Simulation summary

[HISS] tetragonal Ta-Ru-Al compound TaRu₃Al₂ (space group P4/mmm): bulk modulus = 253 GPa